Computed values

When tris(tert-butoxy)(hydroxy)silane adsorbed on a full inhibitor layer of aniline (bound by aniline → C6H6N* + ½ H2; 2.7 per nm²), less one molecule per cell, on bare (110) face of tungsten (cell footprint 1.48 nm²) is calculated with rev-vdW-DF2//r2SCAN+rVV10 (remark: not checked against measurements), the non-dissociative adsorption energy (negative if bound) is -1.34 eV. We ran optB88-vdW//r2SCAN+rVV10 on the reaction [C2H2N3]* + HfCp(NMe2)3 → NMe2* + [C2H2N3]Hf(C5H5)(NMe2)2* (HfCp(NMe2)3 = (cyclopentadienyl)tris(dimethylamido)hafnium) at a full inhibitor layer of 1,2,4-triazole (bound by triazole + OH* → C2H2N3* + H2O; 4.2 per nm²), less one molecule per cell, on amorphous HfO2 with 6.7 OH per nm² (1.19 nm² cell) (remark: not checked against measurements; an unconfirmed saddle; one patch of a glass that a learned potential made) and found that its energy of the transition state with respect to the separated reactants is 0.25 eV and its reaction barrier from the adsorbed state is 1.47 eV.